Calculated properties

Q: What does r2SCAN meta-GGA give for TaWTcC$_2$N (P3m1)?
A: The calculated energy gap is 0.00 eV.

Task: estimate the r2SCAN meta-GGA result for a (1 0 0)-oriented surface of Sc$_5$Pt$_2$In$_4$ (Pbam).
Answer: surface energy σ 1.35 J m-2

Q: What does r2SCAN meta-GGA give for Sb at infinite dilution in CsCl-type TiRu?
A: The enthalpy of solution of Sb is -0.55 eV, the E$_{sol}$(Sb) at the solubility limit is 0.03 eV, the Sb-induced volume change per dopant atom is 4.0 Å³ and the binding energy between a vacancy and a solute Sb atom is 0.29 eV.

Q: What does r²SCAN+U give for CrWO4 (P21/c)?
A: The highest magnetic moment on any atom is 2.48 μ_B, the magnetisation μ$_{0M}$ is 0.73 T and the FM stabilisation energy against the most favourable competing order is 9 meV per magnetic atom.

Task: estimate the DFT (PBEsol) result for a (1 1 0)-oriented surface of Ti$_8$SnO (C222$_1$).
Answer: surface energy σ 2.07 J m-2

Q: What does r2SCAN meta-GGA give for a (0 0 1)-oriented surface of InGaZrSn$_4$O$_{13}$ (C2/m)?
A: The surface energy σ is 1.16 J m-2.

Task: estimate the r²SCAN+rVV10 result for AgGaTeSe (I2$_1$2$_1$2$_1$).
Answer: E$_f$ -0.39 eV/atom

Q: What does r²SCANh give for Ag$_3$CuIn$_2$(SO$_4$)$_6$ (P$\bar{1}$)?
A: The E$_f$ is -1.34 eV/atom.

Task: estimate the r²SCAN+rVV10 result for ReBr$_3$ (P2$_1$/m).
Answer: E$_f$ -0.44 eV/atom
Experimentally, ReBr3 (phase not stated) has a formation enthalpy of -167 kJ/mol.

Task: estimate the r²SCAN+U result for wolframite-type MnMoO$_4$.
Answer: E$_f$ -2.07 eV/atom
As measured, MnMoO4 (C2/m) has a formation enthalpy of -290.7 kcal/mol (298 K).

Task: estimate the r²SCAN+rVV10 result for SiAsSe (P2$_1$/c).
Answer: E$_f$ -0.31 eV/atom

Q: What does rev-vdW-DF2 give for SnTe (Pnma)?
A: The net spin moment is 0.00 μ_B/atom.